Calculated properties

Crystal, Space group, Case, Functional, Remark, Result
reaction ZrCl4* + AlI3* → AlClI3* + ZrCl3* on Al-terminated D023-ZrAl3(110), -, -, optB88-vdW//rev-vdW-DF2, "the same calculation in rev-vdW-DF2 missed its lab check; a lower path, on which other bonds change too, may exist; a much lower path may exist; further bonds break past the saddle", reaction barrier referenced to the separately adsorbed reactants 2.12 eV
SrF2, Fm-3m, "fluorite-type structure, in tension along [110], other stresses relaxed", r2SCAN, past the first instability in r2SCAN, d(Sr–F) of the most stretched bond at tensile strain ε = 15% 2.720 angstrom; d(Sr–F) of the most stretched bond at tensile strain ε = 17.5% 2.764 angstrom; d(Sr–F) of the most stretched bond at tensile strain ε = 20% 2.809 angstrom; d(Sr–F) of the most stretched bond at tensile strain ε = 22.5% 2.855 angstrom; d(Sr–F) of the most stretched bond at tensile strain ε = 25% 2.902 angstrom; d(Sr–F) of the most stretched bond at tensile strain ε = 27.5% 2.950 angstrom
clean Mo(110), -, "band of the rock of CH3 bonded to C (mixed with the wag of CH2 bonded to C and three Mo; C-C stretch of CH3 bonded to C; the higher in wavenumber of 2 such; one mode per cell) at the reacting site before the step Et* → CH2=CH2* + H* (earlier: Et is adsorbed alone), 1.1 nm² per periodic cell", PBEsol, not checked against measurements, infrared intensity per cell for polarization perpendicular to the surface 0.1 km/mol
bare hexagonal La2O3(0001), -, "band of the symmetric N-C stretch of CH3 bonded to N (one mode per cell) at the reacting site after the step SiMe3(NMe2) → SiMe3* + NMe2*, 1.2 nm² per periodic cell", r2SCAN+rVV10, such values missed their lab check in r2SCAN+rVV10; the product may have lower forms, band position (harmonic approximation) 908 1/cm
S adatom on Hf(0001), -, -, transition-state theory on PBEsol, the same calculation in r2SCAN+rVV10 missed its lab check on barriers, Γ_hop per path in the easiest direction at 25 °C 9.4e+08 s⁻¹; Γ_hop per path in the easiest direction at 100 °C 5e+09 s⁻¹; Γ_hop per path in the easiest direction at 250 °C 3.3e+10 s⁻¹; Γ_hop per path in the easiest direction at 400 °C 9.5e+10 s⁻¹
indium phosphide, "P63mc, #186", "(10-10) surface plane, wurtzite, 18.0 Å thick slab, relaxed (1×1) surface cell, cleaved across the 2.41 Å interlayer spacing, mixed In/P termination on both faces, In atom 0.76 Å below the topmost atom", r2SCAN, -, atomic displacement along the outward surface normal from the bulk-truncated position -0.52 angstrom; magnitude of the lateral shift from the unrelaxed bulk position 0.39 angstrom; Bader charge 0.86 e; shortest In-P interatomic distance 2.446 angstrom
a-Ga-Zn-O (cation ratio Ga:Zn = 1:5), -, "O atom (neighbours Zn at 1.92 Å (which has 4 O), Zn at 1.96 Å (4 O), Zn at 2.04 Å (5 O), Zn at 2.07 Å (4 O)), pristine structure from quench run 3, 1 eV line broadening, absolute energy scale set by the measured peak of ZnO", r2SCAN with half a core hole, not checked against measurements; a learned potential made the glass, maximum cross-section σ_max of the 1st of 2 O K-edge absorption peaks 1.12 Mb; O K-edge absorption cross section at the 2nd of 2 peaks 0.93 Mb
a-GeSe2, -, one HCl molecule, rev-vdW-DF2 on r2SCAN+rVV10 geometries, not checked against measurements; a learned potential made the glass; in some cells counted from a lower form of the glass, "median over 5 cells of the minimum solution energy (relative to the free gas, negative if bound) -0.46 eV"
amorphous In-Ga-Zn oxide (In:Ga:Zn = 1:3:6), -, "Zn atom (bonded to 4 O; 3.81 Å from the defect) at interstitial H (charge -1; as a hydroxyl; nearest metals Zn at 2.4 Å, Ga at 2.4 Å, Ga at 2.6 Å, Ga at 2.8 Å and Zn at 3.1 Å)", r2SCAN, "such values missed their lab check; a learned potential made the glass; metals trap two of the electrons, and in HSE06 such forms are almost never as stable as charge +1", C_Q (e²qQ/h) of ⁶⁷Zn 20.6 MHz; asymmetry ηQ of the quadrupole coupling tensor 0.89
a-Ga-Zn-O (cation ratio Ga:Zn = 1:1), -, "Ga atom (bonded to 4 O at 1.83 to 1.91 Å), defect-free, melt-quenched sample 5", LAK on r2SCAN geometries, such values missed their lab check; a learned potential made the glass, ⁷¹Ga NMR quadrupolar coupling parameter C_Q 16.9 MHz
"tetragonal SrTiO3(001) with a TiO2 top layer, initially bare, after 2.5 HF per nm² are adsorbed", -, "removal of one surface atom as SrF2(g), 1.21 nm² slab cell", rev-vdW-DF2//r2SCAN+rVV10, "not checked against measurements; a rebuilt layer, which a real surface needn't reach; an upper bound", "E_rem, lowest value among the sites found, any ligands sourced from the surface 4.53 eV"
O diffusion along the coincidence-site-lattice interface between Rh(111) and β-Si3N4(0001), -, "25:3 coincidence cell, rotation angle 30°, Si3N4 strained by 2% and 2%", PBEsol, "the same calculation in r2SCAN missed its lab check; an idealized interface; metastable, as the host can rebuild around the defect", "sum of migration energy along [-101] and any defect formation energy 1.59 eV; sum of migration energy along [1-21] and any defect formation energy 1.59 eV; activation energy in the easiest direction minus the bulk value 0.10 eV; Qgb,min − Q_bulk + E_seg -2.41 eV"
"otherwise H-covered Si(001)-2×1, with its top three layers of Ge", -, "reaction B2H6(g) → BH3* + BH3(g) (dissociative adsorption) at the two atoms of one dimer (bare Ge and bare Ge), 2.36 nm² cell", HSE06-D3(BJ)//r2SCAN+rVV10, not checked against measurements, "adsorption energy of the reactant before it reacts (negative values mean binding) -0.41 eV; reaction energy from separated reactants to separated products 1.04 eV; reaction energy from separated reactants to separated products, best site found 0.68 eV"
"hydroxylated monoclinic HfO2(-111) surface (2.3 terminal OH/nm², 2.3 bridging OH/nm²)", -, "surface Hf atom (bonded to 6 O, and to O of the adsorbate; 1.8 Å below the adsorbate-free surface's top heavy atom; one of 3 alike) beside intact adsorbed Ti(OMe)4, surface coverage 0.76 nm⁻²", PBEsol ΔSCF on r2SCAN+rVV10 geometries, "its lab check passed, but had no case like this; a bond of the surface opens; less sure for a transition metal in a compound", EB(Hf 4f7/2) − EB(substrate Hf 4f7/2) 0.16 eV
Ag at the Σ7 (321) symmetric tilt boundary with a [-111] tilt axis in fcc rhodium, -, "taking the place of rhodium atoms, 3.7 solute atoms per square nanometre", PBEsol + Landauer transport, the same calculation in r2SCAN missed its lab check on pure metals' clean boundaries; the solute changed the boundary's structure; may not be converged, added area-specific resistance vs. the undoped boundary -0.004 fΩ m²; AR 0.503 fΩ m²; 1 − T̄ (T̄ = mean electron transmission probability) 53.5 %; G/A (Landauer) 1.065 ×10¹⁵ S/m²
SiF2CH3* → CH3* + SiF2* on the Mo/Si-terminated tetragonal MoSi2(110) surface, -, -, RPBE//rev-vdW-DF2, not checked against measurements, "reaction energy E_rxn, non-interacting separate adsorbates 0.68 eV"
wurtzite-type AlN with iron substituted on 16.7% of the cation sites, -, "0 GPa, one Al40Fe8N48 quasirandom supercell, lowest of the unconstrained ferroelectric switching paths found, 48 formula units", HSE06 on r2SCAN+rVV10 geometries, an electronic state is unsure, theoretical VBM–CBM gap (at the transition state) 2.35 eV
wurtzite gallium nitride, -, "Mn(Ga)-B(Ga) pair, charge -1, spin 5/2, about C1 symmetry, nucleus: Mn with 4 N at 2.07 to 2.12 Å, part of the defect and with the most spin", DD-PBE0 on HSE06 geometries, -, N↑ − N↓ in the atom's Voronoi cell 4.535 electrons
beta-silicon nitride, -, "H(i)-Si(N) pair, N site type: 3 × Si at mean 1.74 Å, spin polarization 0 μB at q = 0 and 1 μB at q = -1", HSE06, one charge is never the lowest (negative U); such values missed their lab check, "lattice relaxation energy in charge state 0, starting from the relaxed structure of charge state -1 1.78 eV; lattice relaxation energy in charge state -1, starting from the relaxed structure of charge state 0 1.05 eV"
gaseous GeH3(NEt2), -, name: (diethylamino)germane, G0W0@ωB97X-D3(BJ)//ωB97X-D3(BJ), -, "binding energy of occupied level 7 counted down from the HOMO, degenerate levels counted once 13.2 eV; binding energy of occupied level 8 counted down from the HOMO, degenerate levels counted once 13.7 eV; binding energy of occupied level 9 counted down from the HOMO, degenerate levels counted once 14.4 eV; binding energy of occupied level 10 counted down from the HOMO, degenerate levels counted once 15.6 eV; binding energy of occupied level 11 counted down from the HOMO, degenerate levels counted once 16.0 eV; binding energy of occupied level 12 counted down from the HOMO, degenerate levels counted once 17.8 eV"
clean β2(2×4) reconstruction of InAs(001), -, "reaction PH3(g) → PH2* + H* (dissociative adsorption) at the two atoms of one dimer (bare As and bare As), at a top dimer, A_cell = 2.96 nm²", transition-state theory on rev-vdW-DF2//r2SCAN+rVV10, r2SCAN+rVV10 missed its lab check on barriers, "lg(r/s⁻¹) per free surface site, gas → TS, 1 Torr, 400 °C -3.3; lg(r/s⁻¹) per free surface site, gas → TS, 1 Torr, 550 °C -2.0; lg(r/s⁻¹) per free surface site, gas → TS, 1 Torr, 700 °C -1.1; log10 of the rate coefficient in s⁻¹ for crossing the barrier out of the adsorbed state at 400 °C 3.0; log10 of the rate coefficient in s⁻¹ for crossing the barrier out of the adsorbed state at 550 °C 4.8; log10 of the rate coefficient in s⁻¹ for crossing the barrier out of the adsorbed state at 700 °C 6.0"
HZO, "Pc, #7", "Ti(Hf)-La(Hf) pair, chemically ordered alloy, most stable configuration at every charge state", HSE06, the pair may not be bound; not checked against measurements, "relaxation volume at charge -2, Fermi level at the top of the valence band 14.3 Å³; relaxation volume for q = -2, EF at the CBM 10.8 Å³"
short-circuited TiN(111)/Hf0.5Zr0.5O2(001)/TiN(111) capacitor with a polar Pca2_1 film and N-terminated electrodes, -, "film: 8 cation layers of ordered alloy, electrodes: rock-salt TiN strained to film, model: abrupt and single-domain, P reference: cubic fluorite, top interface: 1/2 H added per outermost cation, P direction: away from top", RPBE on r2SCAN+rVV10 geometries, not checked against measurements; an electrode reconstructed, out-of-plane internal field E_int in the film (positive if parallel to the polarization) 12.6 MV/cm
reaction Ir(cod)(Cp)* → Ir(cyclo[CCHCHCHCH])(cod)* + H* on Ir(111) precovered with 5.6 CO per nm², -, "1.61 nm² cell, cod: 1,5-cyclooctadiene", rev-vdW-DF2, "this method missed its lab check on clean surfaces' barriers; the barrier may be too low, as DFT didn't follow the whole path; any barrier to entering the layer is left out", "Ea,app (from the gas-phase reactant) -1.13 eV"